DFT results

Ni₂Ir₂SiGe in P3m1, No. 156 (at 2.5 GPa) was studied in r²SCAN, where its N(E) within ~0.2 eV of E_F equals 0.572 states/eV per atom.

FePdCo₂ in P2₁/m, No. 11 was studied in PBEsol, where its N(E) within ~0.2 eV of E_F equals 1.077 states/eV per atom, its spin polarization around the Fermi energy equals -69.72 % and its highest spin magnetic moment among all atomic sites equals 2.589 μ_B.

Within PBE, Cr₄HfC₅ in R-3m, No. 166 (remark: doubtful) is found to have a N(E) within ~0.2 eV of E_F of 0.496 states/eV per atom.

Within MS2, a two-dimensional crystal of GaAgSSe (on the lattice of InGaSSe) is found to have a N(E) within ~0.2 eV of E_F of 0.716 states/eV per atom.

LaNi2Sn2 in I4/mmm (at 8 GPa) was studied in WC, where its N(E) within ~0.2 eV of E_F equals 0.774 states/eV per atom.

Within PBEsol, Ni₂LuSi₂ in I4/mmm, No. 139 (-1% biaxial strain in the (001) plane) is found to have a N(E) within ~0.2 eV of E_F of 0.633 states/eV per atom, a strain-induced change in total energy of 1.957 meV atom⁻¹ and a direction-averaged in-plane stress σ_ip (positive for tension) of -2.090 GPa.

Within PW91, NiTaGeSi in Pm, No. 6 is found to have a N(E) within ~0.2 eV of E_F of 0.423 states/eV per atom.

SnHfTe₃S in Pm, No. 6 (+1.5% shear strain between [010] and [100]) was studied in r2SCAN+D3(BJ) (remark: doubtful), where its N(E) within ~0.2 eV of E_F equals 0.191 states/eV per atom.

Within PBEsol, a two-dimensional crystal of tantalum(IV) sulfide (+2% biaxial strain in its plane) is found to have a N(E) within ~0.2 eV of E_F of 0.762 states/eV per atom, a strain-induced change in total energy of 12.27 meV atom⁻¹ and a mean in-plane stress (σ_xx + σ_yy)/2 (negative in compression) of 3.096 N/m.

Within rev-vdW-DF2, TaNiGa2 in I4/mmm (on the lattice of TaNiAl2) is found to have a N(E) within ~0.2 eV of E_F of 1.112 states/eV per atom, an avg. Fermi velocity v_F of 2.351 10⁵ m/s and a highest spin magnetic moment among all atomic sites of 0.000 μ_B.

Within r²SCAN, HgCsSe in Cmcm, No. 63 is found to have a N(E) within ~0.2 eV of E_F of 1.133 states/eV per atom.

Ga₂AlInAsBi₃ in Cm, No. 8 (+2% uniaxial strain along [010]) was studied in PBE (remark: doubtful), where its N(E) within ~0.2 eV of E_F equals 0.067 states/eV per atom.

Cd2SeTe in R-3m was studied in PBEsol, where its N(E) within ~0.2 eV of E_F equals 0.324 states/eV per atom and its avg. Fermi velocity v_F equals 4.565 10⁵ m/s.

V₃B₄ in Immm, No. 71 (-1.6% biaxial strain in the (001) plane) was studied in PBEsol, where its N(E) within ~0.2 eV of E_F equals 0.393 states/eV per atom, its strain-induced change in total energy equals 9.825 meV atom⁻¹ and its direction-averaged in-plane stress σ_ip (positive for tension) equals -11.77 GPa.

Within r2SCAN+rVV10, PbIrTh in P-62m, No. 189 is found to have a N(E) within ~0.2 eV of E_F of 0.226 states/eV per atom.

Within rev-vdW-DF2, BeIn2SiC2 in P-6m2 is found to have a N(E) within ~0.2 eV of E_F of 0.220 states/eV per atom.

Within vdW-DF-cx, SnIn₂Bi₃Au₃ in P3m1, No. 156 is found to have a N(E) within ~0.2 eV of E_F of 0.414 states/eV per atom.

Within PBE+D3(BJ), BiCuSe₂ in Pmmn, No. 59 (+2.4% biaxial strain in the (010) plane) is found to have a N(E) within ~0.2 eV of E_F of 0.269 states/eV per atom and a strain-induced change in total energy of 6.663 meV atom⁻¹.

CuSb2Au in Cmmm (on the lattice of AgSb2Au) was studied in MS2, where its N(E) within ~0.2 eV of E_F equals 0.405 states/eV per atom and its avg. Fermi velocity v_F equals 11.81 10⁵ m/s.

Sn₂CSi₂ in R3m, No. 160 was studied in PBEsol, where its N(E) within ~0.2 eV of E_F equals 0.221 states/eV per atom.

Within PBEsol, MgCuO2 in P-6m2 (+1% biaxial strain in the (0001) plane) is found to have a N(E) within ~0.2 eV of E_F of 0.450 states/eV per atom, an avg. Fermi velocity v_F of 2.809 10⁵ m/s and a strain-induced change in total energy of 0.783 meV atom⁻¹.

Within PBEsol, RhCo3Pt in R3m (-0.8% biaxial strain in the (0001) plane) is found to have a N(E) within ~0.2 eV of E_F of 1.270 states/eV per atom, a spin polarization around the Fermi energy of -30.57 %, a highest spin magnetic moment among all atomic sites of 1.747 μ_B, a strain-induced change in total energy of 2.891 meV atom⁻¹ and a direction-averaged in-plane stress σ_ip (positive for tension) of -4.575 GPa.

Within PBE, GaCuK₂H₆ in Fm-3m, No. 225 (at 3 GPa) is found to have a N(E) within ~0.2 eV of E_F of 0.115 states/eV per atom.

Within PBEsol, rocksalt mercuric telluride is found to have a N(E) within ~0.2 eV of E_F of 0.566 states/eV per atom and an avg. Fermi velocity v_F of 8.680 10⁵ m/s.